DFT results

| Crystal | Case | Method | Remark | Stable charge across the gap of Si [e] |
|---|---|---|---|---|
| interstitial H near the interface of SiO2 on Si(001) under 1.5% biaxial tension | within amorphous SiO$_{2}$, 0.4 Å off interface 1, attached to 1 Si in charge state q = +1, to 1 H in charge state q = -1 | r2SCAN | one site in one model; shallow levels aren't counted; includes a wider rearrangement of the stack | 1 |